Computed values

crystal & case & method & remark & C$_{Q}$(⁶⁹Ga) [MHz] \\
\hline
Ga1 N1 & Sn dopant on a Ga site paired with a Fe dopant on a Ga site (Sn$_\text{Ga}$–Fe$_\text{Ga}$), charge +1, spin 5/2, about Cs symmetry, nucleus: Ga with 4 N at 1.92 to 1.97 Å, 3.23 Å from the atom with the most spin, mean of 2 alike & PBEsol on HSE06 geometries & the sign means little, as η is near 1 & 8.98 \\